r2SCAN+rVV10 gives RbPb2BiCl8 (#10) a rubidium 4p occupation number per atom of 6.0, a Rb 4p-band center vs. VBM (occupied states) of -8.90 eV, a lead 6s occupation number per atom of 2.0, a Pb 6s-band center vs. VBM (occupied states) of -6.15 eV, a lead 6p occupation number per atom of 1.2 and a bismuth 6s occupation number per atom of 2.0.
r2SCAN+rVV10 gives La2YInO (#123) a lanthanum 5d occupation number per atom of 2.1, a centre of gravity of the occupied La 5d states with respect to the Fermi energy of -1.94 eV, a lanthanum 4f occupation number per atom of 0.1, a centre of gravity of the occupied La 4f states with respect to the Fermi energy of -2.31 eV, an yttrium 4d occupation number per atom of 1.8 and a centre of gravity of the occupied Y 4d states with respect to the Fermi energy of -1.92 eV.
r2SCAN gives ScPd2ZnGa2 (#164) a gallium 4s occupation number per atom of 1.3, a centre of gravity of the occupied Ga 4s states with respect to the Fermi energy of -6.81 eV, a gallium 4p occupation number per atom of 2.5 and a centre of gravity of the occupied Ga 4p states with respect to the Fermi energy of -3.26 eV.
r2SCAN predicts that Pb5Zr3Ti2O15 (#35) has a lead 6s occupation number per atom of 1.8, a Pb 6s-band center vs. VBM (occupied states) of -5.69 eV, a lead 6p occupation number per atom of 0.9, a Pb 6p-band center vs. VBM (occupied states) of -3.20 eV, a zirconium 4d occupation number per atom of 1.8 and a Zr 4d-band center vs. VBM (occupied states) of -3.44 eV.
r2SCAN predicts that KRh2SbAs (#107) has an antimony 5p occupation number per atom of 3.5, a centre of gravity of the occupied Sb 5p states with respect to the Fermi energy of -3.61 eV, an arsenic 4s occupation number per atom of 1.7, a centre of gravity of the occupied As 4s states with respect to the Fermi energy of -11.97 eV, an arsenic 4p occupation number per atom of 3.6 and a centre of gravity of the occupied As 4p states with respect to the Fermi energy of -4.22 eV.
r2SCAN predicts that 2H-SiC (P63mc) has a silicon 3p occupation number per atom of 2.0, a carbon 2p occupation number per atom of 3.9 and a C 2p-band center vs. VBM (occupied states) of -3.76 eV.
r2SCAN+rVV10 predicts that La6AlTe5 (#12) has a tellurium 5s occupation number per atom of 1.6, a centre of gravity of the occupied Te 5s states with respect to the Fermi energy of -12.05 eV, a tellurium 5p occupation number per atom of 4.4 and a centre of gravity of the occupied Te 5p states with respect to the Fermi energy of -3.78 eV.
r2SCAN gives Ca2Ir2GeSi (#99) a silicon 3p occupation number per atom of 3.2 and a centre of gravity of the occupied Si 3p states with respect to the Fermi energy of -3.72 eV.
r2SCAN predicts that Ca2Pt2ZnSn3 (Cm) has a tin 5p occupation number per atom of 3.1 and a centre of gravity of the occupied Sn 5p states with respect to the Fermi energy of -3.24 eV.
r2SCAN gives HfIrPtZn (#216) a zinc 3d occupation number per atom of 10 and a centre of gravity of the occupied Zn 3d states with respect to the Fermi energy of -7.59 eV.
r2SCAN predicts that LaRh2SnP (#129) has a lanthanum 5d occupation number per atom of 2.1, a centre of gravity of the occupied La 5d states with respect to the Fermi energy of -2.78 eV, a lanthanum 4f occupation number per atom of 0.2, a centre of gravity of the occupied La 4f states with respect to the Fermi energy of -2.06 eV, a rhodium 4d occupation number per atom of 8.4 and a centre of gravity of the occupied Rh 4d states with respect to the Fermi energy of -2.87 eV.
r2SCAN+rVV10 predicts that C18H20N8O2Pt (#2) has a platinum 5d occupation number per atom of 8.6, a Pt 5d-band center vs. VBM (occupied states) of -2.17 eV, a carbon 2p occupation number per atom of 2.6, a C 2p-band center vs. VBM (occupied states) of -4.77 eV, an oxygen 2p occupation number per atom of 4.7 and an O 2p-band center vs. VBM (occupied states) of -3.54 eV.
r2SCAN+rVV10 predicts that Tl4AsI7 (#12) has a thallium 6s occupation number per atom of 2.0, a Tl 6s-band center vs. VBM (occupied states) of -4.29 eV, a thallium 6p occupation number per atom of 0.9, an arsenic 4s occupation number per atom of 1.9, an As 4s-band center vs. VBM (occupied states) of -10.39 eV and an arsenic 4p occupation number per atom of 2.8.
r2SCAN gives Dy3Cu4Sn4 (Immm) a dysprosium 5d occupation number per atom of 2.3, a centre of gravity of the occupied Dy 5d states with respect to the Fermi energy of -2.41 eV, a copper 3d occupation number per atom of 9.7, a centre of gravity of the occupied Cu 3d states with respect to the Fermi energy of -3.18 eV, a tin 5s occupation number per atom of 1.4 and a centre of gravity of the occupied Sn 5s states with respect to the Fermi energy of -7.92 eV.
r2SCAN+U predicts that Mg2TiTa2O8 (C2/c) has a titanium 3d occupation number per atom of 2.4, a Ti 3d-band center vs. VBM (occupied states) of -1.53 eV, a tantalum 5d occupation number per atom of 2.4, a Ta 5d-band center vs. VBM (occupied states) of -7.32 eV, an oxygen 2p occupation number per atom of 5.1 and an O 2p-band center vs. VBM (occupied states) of -6.02 eV.
r2SCAN gives RePO5 (#15) a rhenium 5d occupation number per atom of 4.4, a Re 5d-band center vs. VBM (occupied states) of -5.57 eV, a phosphorus 3p occupation number per atom of 1.0, a P 3p-band center vs. VBM (occupied states) of -8.24 eV, an oxygen 2p occupation number per atom of 4.8 and an O 2p-band center vs. VBM (occupied states) of -6.09 eV.
r2SCAN predicts that EuCuTeO6 (#163) has a tellurium 5s occupation number per atom of 0.7, a Te 5s-band center vs. VBM (occupied states) of -9.38 eV, a tellurium 5p occupation number per atom of 1.2, a Te 5p-band center vs. VBM (occupied states) of -5.51 eV, an oxygen 2p occupation number per atom of 4.9 and an O 2p-band center vs. VBM (occupied states) of -2.71 eV.
r2SCAN gives YPd6Zn6 (Immm) an yttrium 4d occupation number per atom of 2.1, a centre of gravity of the occupied Y 4d states with respect to the Fermi energy of -3.01 eV, a palladium 4d occupation number per atom of 9.5, a centre of gravity of the occupied Pd 4d states with respect to the Fermi energy of -3.04 eV, a zinc 3d occupation number per atom of 10 and a centre of gravity of the occupied Zn 3d states with respect to the Fermi energy of -7.59 eV.
r2SCAN predicts that AgSb2S4 (#15) has a silver 4d occupation number per atom of 9.8, a centre of gravity of the occupied Ag 4d states with respect to the Fermi energy of -3.66 eV, an antimony 5s occupation number per atom of 1.8, a centre of gravity of the occupied Sb 5s states with respect to the Fermi energy of -8.58 eV, an antimony 5p occupation number per atom of 2.3 and a sulfur 3p occupation number per atom of 4.7.
r2SCAN+rVV10 predicts that TeSe2 (P-3m1) has a tellurium 5s occupation number per atom of 2.0, a Te 5s-band center vs. VBM (occupied states) of -11.52 eV, a tellurium 5p occupation number per atom of 3.2, a selenium 4p occupation number per atom of 4.4 and a Se 4p-band center vs. VBM (occupied states) of -2.61 eV.
r2SCAN predicts that LiLuW2O8 (#13) has a lutetium 5d occupation number per atom of 1.1, a Lu 5d-band center vs. VBM (occupied states) of -3.04 eV, a lutetium 4f occupation number per atom of 14, a Lu 4f-band center vs. VBM (occupied states) of -1.57 eV, a tungsten 5d occupation number per atom of 3.0 and a W 5d-band center vs. VBM (occupied states) of -3.94 eV.
r2SCAN+rVV10 predicts that C12H24CuN10O8 (#2) has a copper 3d occupation number per atom of 9.2, a Cu 3d-band center vs. VBM (occupied states) of -1.83 eV, a carbon 2p occupation number per atom of 2.6, a C 2p-band center vs. VBM (occupied states) of -5.25 eV, an oxygen 2p occupation number per atom of 5.0 and an O 2p-band center vs. VBM (occupied states) of -4.32 eV.
r2SCAN gives LaY2GaC (P4/mmm) a lanthanum 5d occupation number per atom of 2.1, a lanthanum 4f occupation number per atom of 0.2, a centre of gravity of the occupied La 4f states with respect to the Fermi energy of -1.29 eV, an yttrium 4d occupation number per atom of 1.8, a gallium 4s occupation number per atom of 1.3 and a centre of gravity of the occupied Ga 4s states with respect to the Fermi energy of -5.42 eV.
r2SCAN predicts that Zr3MnIr2 (P4/mmm) has a zirconium 4d occupation number per atom of 3.0, a centre of gravity of the occupied Zr 4d states with respect to the Fermi energy of -2.82 eV, a manganese 3d occupation number per atom of 5.6, a centre of gravity of the occupied Mn 3d states with respect to the Fermi energy of -2.54 eV, an iridium 5d occupation number per atom of 8.0 and a centre of gravity of the occupied Ir 5d states with respect to the Fermi energy of -3.47 eV.
r2SCAN predicts that Ti4NbRh3 (P4/mmm) has a titanium 3d occupation number per atom of 2.8, a centre of gravity of the occupied Ti 3d states with respect to the Fermi energy of -2.33 eV, a niobium 4d occupation number per atom of 4.5, a centre of gravity of the occupied Nb 4d states with respect to the Fermi energy of -1.74 eV, a rhodium 4d occupation number per atom of 8.3 and a centre of gravity of the occupied Rh 4d states with respect to the Fermi energy of -3.52 eV.
r2SCAN gives InGa3Bi (#12) an indium 5s occupation number per atom of 1.4, a centre of gravity of the occupied In 5s states with respect to the Fermi energy of -4.53 eV, an indium 5p occupation number per atom of 1.5, a gallium 4s occupation number per atom of 1.2, a centre of gravity of the occupied Ga 4s states with respect to the Fermi energy of -5.80 eV and a gallium 4p occupation number per atom of 1.9.
r2SCAN predicts that CaAg8Zn4 (#139) has a silver 4d occupation number per atom of 9.9, a centre of gravity of the occupied Ag 4d states with respect to the Fermi energy of -5.07 eV, a zinc 3d occupation number per atom of 10 and a centre of gravity of the occupied Zn 3d states with respect to the Fermi energy of -7.71 eV.
r2SCAN gives CaGa2S4 (#70) a gallium 4s occupation number per atom of 0.9, a Ga 4s-band center vs. VBM (occupied states) of -7.15 eV, a gallium 4p occupation number per atom of 1.7, a sulfur 3p occupation number per atom of 4.8 and a S 3p-band center vs. VBM (occupied states) of -1.99 eV.
r2SCAN predicts that MnFeGa (Pnma) has a manganese 3d occupation number per atom of 5.6, a centre of gravity of the occupied Mn 3d states with respect to the Fermi energy of -2.80 eV, an iron 3d occupation number per atom of 6.9, a centre of gravity of the occupied Fe 3d states with respect to the Fermi energy of -2.14 eV, a gallium 4s occupation number per atom of 1.3 and a centre of gravity of the occupied Ga 4s states with respect to the Fermi energy of -7.23 eV.
r2SCAN+rVV10 predicts that CsRb2Np3S8 (#160) has a cesium 5p occupation number per atom of 6.0, a Cs 5p-band center vs. VBM (occupied states) of -8.12 eV, a rubidium 4p occupation number per atom of 6.0, a Rb 4p-band center vs. VBM (occupied states) of -10.62 eV, a neptunium 6d occupation number per atom of 2.3 and a neptunium 5f occupation number per atom of 3.9.
r2SCAN predicts that Zr5Co2Ni (#140) has a zirconium 4d occupation number per atom of 3.1, a centre of gravity of the occupied Zr 4d states with respect to the Fermi energy of -1.94 eV, a cobalt 3d occupation number per atom of 7.9, a centre of gravity of the occupied Co 3d states with respect to the Fermi energy of -1.95 eV, a nickel 3d occupation number per atom of 8.7 and a centre of gravity of the occupied Ni 3d states with respect to the Fermi energy of -2.37 eV.
r2SCAN predicts that MnCo4In (#216) has a manganese 3d occupation number per atom of 5.7, a centre of gravity of the occupied Mn 3d states with respect to the Fermi energy of -2.74 eV, a cobalt 3d occupation number per atom of 7.8, a centre of gravity of the occupied Co 3d states with respect to the Fermi energy of -2.89 eV, an indium 5s occupation number per atom of 1.3 and a centre of gravity of the occupied In 5s states with respect to the Fermi energy of -7.18 eV.